Computed values

With r2SCAN meta-GGA, we obtain for Cu4Pd5V in P4/mmm a density of electronic states g(E) within roughly 0.2 eV on either side of the Fermi level of 0.498 states/eV per atom, a spin polarization near the Fermi level of 27.21 % and a largest single-site spin moment (m_max) of 1.680 μB.
Calculations on MgO5Ti2 in C2/c with PBEsol+DMFT yield a maximum PM-phase persistent d-shell moment of 0.028 μB and a largest unscreened (instantaneous) d-shell local moment of 1.167 μB.